DFT (PBEsol) run on SnSi7 (tin silicide) (space group Cm), neutral V_Sn center, Si-rich case, periodic cell with 32 atoms (remark: doubtful) finished: E_f = 3.27 eV